Simulation summary

GaN capped with Si₃N₄ on its polar surfaces, Ga atom (bonded to 3 N at 1.94 to 2.09 Å and 1 Ga at 2.67 Å; 1.8 Å from the defect's centre; 0.7 Å into the GaN from the interface at the Ga face (0001) of GaN) at an N vacancy (charge -1; 1.4 Å into the GaN from the interface at the Ga face (0001) of GaN) in a stack by r²SCAN ΔSCF on HSE06 geometries (remark: atoms' shifts narrowly missed their lab check; one small model of the interface) -> Ga 2p XPS chemical shift relative to the average binding energy inside defect-free GaN -0.83 eV
clean Ru(0001) surface, F atom (bonded to C, and to Ru of the surface; F-C 1.41 Å, F-surface Ru 2.41 Å) of intact adsorbed hexafluorobutadiene, adsorbed at a surface density of 0.99 × 10¹⁴ per cm² by r²SCAN ΔSCF on r²SCAN+rVV10 geometries (remark: its lab check passed, but had no case like this) -> binding energy of the F 1s photoemission line (zero at the Fermi level, calibrated using one measured line) 685.78 eV
amorphous InGaZnO4, Ga atom (bonded to 4 O; 2.39 Å from the defect) at interstitial H (charge -1; as a hydroxyl; nearest metals Ga at 2.4 Å, Zn at 2.6 Å, In at 2.8 Å, Ga at 3.1 Å and Zn at 3.3 Å) by LAK on r²SCAN geometries (remark: such values missed their lab check; a learned potential made the glass; metals trap two of the electrons, and in HSE06 such forms are almost never as stable as charge +1; includes a lasting rearrangement of the glass) -> C_Q (e²qQ/h) of ⁷¹Ga -24.9 MHz
the reaction Mo((CH3)3CN)2(N(CH3)2)2(g) + Si2H6(g) → MoSi2(s) + 2 CH3C(CH2)CH3(g) + 2 CH3NCH2(g) + 5 H2(g) + N2(g) by r²SCAN+rVV10//rev-vdW-DF2 (remark: this method missed its lab check, putting depositions too far uphill) -> electronic energy of reaction 2.41 eV, thermodynamic driving force as ΔG of reaction at 200 °C, each gas at 1 bar -3.54 eV, thermodynamic driving force as ΔG of reaction at 300 °C, each gas at 1 bar -4.59 eV, thermodynamic driving force as ΔG of reaction at 400 °C, each gas at 1 bar -5.66 eV
diamond cubic silicon (Fd3̄m, no. 227), defect pair of a substitutional In atom and the vacancy, total magnetization (μB): 0 for q = +1, 1 for q = 0 by HSE06 (remark: it has rearranged away from the named sites; such values missed their lab check) -> ΔE_rel at q = +1, initial geometry q = 0 0.04 eV, S (q = +1, from the q = 0 geometry) 1.5, effective phonon energy ħΩ in charge state +1, along the +1/0 configuration coordinate 25 meV, ΔE_rel at q = 0, initial geometry q = +1 0.03 eV, S (q = 0, from the q = +1 geometry) 1.4, effective phonon energy ħΩ in charge state 0, along the +1/0 configuration coordinate 25 meV
alpha-quartz SiO2 (P3221), B on Si's site next to N on O's site, charge -1, spin 1/2, about C1 symmetry, nucleus: N with 1 B at 1.53 Å and 1 Si at 1.69 Å, part of the defect and with the most spin by r²SCAN on HSE06 geometries (remark: in a test radical the isotropic part was over 25% off the all-electron value) -> isotropic part of the nitrogen-14 hyperfine tensor 51.1 MHz, ¹⁴N dipolar HFCC A_dip (A∥ = A_iso + 2A_dip) 40.0 MHz
amorphous In-Ga-Zn oxide (In:Ga:Zn = 2:1:1), Zn atom (bonded to 4 O at 1.95 to 2.26 Å), defect-free, quenched sample 3 by r2SCAN (remark: such values missed their lab check; a learned potential made the glass) -> nuclear quadrupole coupling constant C_Q of ⁶⁷Zn 22.7 MHz, quadrupolar asymmetry parameter ηQ 0.15
removal of one chlorine atom from an isolated MoOCl molecule to leave MoO by ωB97M-V//ωB97X-D3(BJ) (remark: not checked against measurements) -> bond dissociation energy D_0 4.74 eV
HCOOH adsorbed on the Mo (110) facet by rev-vdW-DF2 -> shortest O-Mo distance (adsorbate O, surface Mo) 2.15 Å, shortest C-Mo distance (adsorbate C, surface Mo) 2.20 Å, d_max(O-C) within the adsorbate 1.47 Å, carbon–hydrogen bond length in the adsorbate 1.10 Å, oxygen–hydrogen bond length in the adsorbate 0.98 Å
B20 CoSi(001) / one sheet of graphene / B20 CoSi(001) junction, stack given bottom to top, 4:15:4 coincidence cells, strain up to 1.5%, sequential in-plane rotations 7° then 7° of the close-packed rows relative to the layer below, sheet referenced to its zigzag rows by PBEsol + Landauer transport (remark: the same calculation in r2SCAN missed its lab check on sharp joins of pure metals; an idealized interface; sensitive to the cell, as the crystal has few channels; its magnetic state is unsure; a lower structure may exist) -> spin-up channel area-specific resistance 1600 fΩ m², spin-down specific resistance 1620 fΩ m²
gaseous Ta(NEtMe), name: (ethylmethylamido)tantalum by PBE0-D3(BJ)//ωB97X-D3(BJ) (remark: not checked against measurements; a ground state's spin is unsure) -> adiabatic ionization energy (rearranged cation) 6.23 eV
HCl-adsorbed bixbyite Y₂O₃(111) (9.3 HCl/nm², initially bare), removal of one surface atom as YCl3(g), lateral cell area of 1.94 nm² by r²SCAN+rVV10 (remark: not checked against measurements; a rebuilt layer, which a real surface needn't reach; an upper bound) -> removal energy at the easiest site found, with any ligands taken from the surface 2.78 eV